## Ta2SnO6 (C2/m), (010) surface, 5.8 Å film
r2SCAN meta-GGA results
conduction band minimum below the vacuum level: 2.95 eV

## Si3CSn2 (Cm)
HISS results
DOS within ~0.4 eV of EF: 0.020 states/eV per atom

## RbNaMg2Bi2 (P4mm)
DFT (PBEsol) results
bulk modulus K: 17 GPa

## (010)-oriented SrAg2GaSn surface (Imm2), 6.7 Å thick
BLYP results
remark: doubtful: it includes the strain energy of another functional's geometry
E_surf: 0.49 J m⁻²

## ScAlO3 (P21/m)
mTASK results
effective mass of electrons: 3.23 mₑ

## AlB2P3 (P63mc), Ga substituting for B (site 2 of 2), 1 in 16
rev-vdW-DF2 results
calculated largest energy gap near the Fermi level: 0.269 eV
calculated energy separation between the highest filled and lowest empty states: 0.269 eV

## BaCaTa2O6 (P4/mmm), neutral Ta monovacancy, supercell size: 40 atoms, reference: pure elements
HSE06 hybrid DFT results
remark: doubtful: it includes the strain energy of another functional's geometry
defect formation energy: -1.67 eV

## (010)-oriented Pd5NiGeSi2 surface (Amm2), 5.6 Å thick
HSE03 results
work function φ: 4.65 eV

## YPd3Au4 (C2/m), neutral Y-on-Pd antisite defect (next to 8 Au and 4 Pd), cell size N_atoms = 32
HISS results
DOS within ~0.4 eV of EF: 0.298 states/eV per atom

## Si (P21/m), (010) surface, 11.5 Å film, hydrogen-capped
WC results
remark: doubtful: it includes the strain energy of another functional's geometry
γ (relative to bulk and molecular H2): 0.069 J m⁻²

## In2AlN2As (Imm2), neutral N-on-As antisite, 30-atom cell
DFT (PBEsol) results
DOS within ~0.4 eV of EF: 0.058 states/eV per atom

## RbCl2 (I4/mmm), neutral Rb monovacancy, supercell size: 30 atoms, chemical potential limit: Rb-rich
r2SCAN meta-GGA results
defect formation energy: 5.56 eV